Calculated properties

Crystal & Space group & Theory & R(450 nm) [%] & R(550 nm) [%] & R(633 nm) [%] & R(650 nm) [%] \\
\hline
Y3NiGa5 & P-62m & DFT (r2SCAN) & 54 & 50 & 57 & 56 \\
LaCuGa2 & Cmmm & DFT (r2SCAN) & 48 & 50 & 50 & 51 \\